Task: estimate the r2SCAN+rVV10 result for polar o-HfO2 co-doped with cation-site Sc (6.25%) and anion-site F (3.12%) (σ = 0, Hf30Sc2O62F2 SQS (one configuration), homogeneous P reversal through Pbcm, O anions traversing the metal planes) (remark: not checked against measurements).
Answer: switching barrier 158.1 meV per formula unit, energy of the reversed state relative to the start, with the dopants left in place 0.0 meV per formula unit and spontaneous polarization (half the charge switched along c) 66.4 μC/cm²

Task: estimate the dielectric-dependent range-separated hybrid r2SCAN result for Cr_S defect in a free-standing 2H-WS2 monolayer (remark: such values missed their lab check).
Answer: transition level above valence band (+1/0) 0.86 eV, transition level below conduction band (+1/0) 2.06 eV, transition level relative to the vacuum level (+1/0) -5.57 eV, transition level above valence band (0/-1) 1.96 eV, transition level below conduction band (0/-1) 0.96 eV and transition level relative to the vacuum level (0/-1) -4.47 eV

Task: estimate the r2SCAN meta-GGA result for a Zn atom (bonded to 4 O; 2.73 Å from the defect) at interstitial H (charge -1; as a hydroxyl; nearest metals Ga at 2.5 Å, Zn at 2.7 Å, In at 2.8 Å, In at 3.1 Å and In at 3.1 Å) in low-density non-crystalline InGaZnO4 (mass density 4.75 g/cm³) (remark: such values missed their lab check; a learned potential made the glass; metals trap two of the electrons, and in HSE06 such forms are almost never as stable as charge +1; includes a lasting rearrangement of the glass).
Answer: quadrupole coupling C_Q of ⁶⁷Zn -24.9 MHz and field-gradient asymmetry η 0.75

Task: estimate the ωB97M-V/SMD//B3LYP-D4 result for the aqueous Zr(OH)3-OZr(OH)3 + H2O2 reaction (Zr–O cleaved, etchant O–O bond preserved, ZrO2 cluster model) (3 added explicit waters, c(etchant) = 1 mol/L, via initial addition of the new group to the metal) (remark: this method missed its lab check; includes the metal's uptake of water; the metal may hold too few waters; forms with a further bridge, which can be much lower, were left out).
Answer: Gibbs energy of the reactant complex relative to the separated reactants (25 °C) -41.4 kJ/mol, Gibbs energy of the first transition state relative to the separated reactants (Zr-O forms, 25 °C) -31.4 kJ/mol, Gibbs energy of the first intermediate relative to the separated reactants (with the bond whole and a new group other than water on the metal, 25 °C) -54.2 kJ/mol, Gibbs energy of the second transition state relative to the separated reactants (H transfer, 25 °C) -52.7 kJ/mol, Gibbs energy of the second intermediate relative to the separated reactants (with the bond whole and a new group other than water on the metal, 25 °C) -75.1 kJ/mol and Gibbs energy of the third transition state relative to the separated reactants (Zr-O forms and 3 H transfers, 25 °C) -44.5 kJ/mol

Q: What does r2SCAN meta-GGA give for a carbon substitutional on oxygen paired with a carbon substitutional on silicon in alpha-quartz SiO2 [P3221] (charge +1, C1 symmetry, local vibrational mode: the 2nd highest of 3, shared by the defect's C and C) (remark: its lab check passed, but had no case like this)?
A: The harmonic wavenumber is 1470 cm-1 and the harmonic wavenumber (¹³C in place of ¹²C at both of the defect's C) is 1433 cm-1.

Task: estimate the r2SCAN meta-GGA result for 4H-SiC (P63mc) with B on 0.781% of the Si sites (3.8×10²⁰ cm⁻³) (periodic array of neutral dopants, site beside 4 C (hexagonal), at the undoped r2SCAN lattice, site symmetry 3m, no spin-orbit coupling) (remark: not checked against measurements; another form is close in energy, and other methods may prefer it).
Answer: shift of the valence band edge on doping (aligned at the host's cores) 0.080 eV, spectral weight kept by the valence band edge 83 %, share of the valence band edge on B 1.1 %, shift of the conduction band edge on doping (aligned at the host's cores) 0.026 eV, spectral weight kept by the conduction band edge 99 % and share of the conduction band edge on B 0.1 %

Task: estimate the rev-vdW-DF2//r2SCAN+rVV10 result for the ligand transfer F* + AlCl(CH3)2 → CH3* + AlFCl(CH3), which hands CH3 to a top Al atom (originally bonded to 3 O and 3 F) on F-terminated α-Al2O3(0001) (15.3 F/nm²) (cell area 1.37 nm²) (remark: not checked against measurements; a surface atom is also pulled from its site; the product has a lower form).
Answer: reaction energy (from the separated reactants to the separated products) 1.93 eV and desorption energy of the gaseous product 1.50 eV

Task: estimate the HSE06 hybrid DFT result for a bismuth substitutional on hafnium in zircon-type HfSiO4 (lowest-energy configuration for each charge state) (remark: not checked against measurements).
Answer: change in formation energy at a hydrostatic volume change of -1.5% (charge -1, Fermi level at the valence band top) 320 meV, change in formation energy at a hydrostatic volume change of +1.5% (charge -1, Fermi level at the valence band top) -314 meV, change in formation energy at -2% biaxial strain in the (001) plane (charge -1, Fermi level at the valence band top) 595 meV, change in formation energy at +2% biaxial strain in the (001) plane (charge -1, Fermi level at the valence band top) -540 meV, change in formation energy at -1% strain under uniaxial stress along [100] (charge -1, Fermi level at the valence band top) 136 meV and change in formation energy at +1% strain under uniaxial stress along [100] (charge -1, Fermi level at the valence band top) -132 meV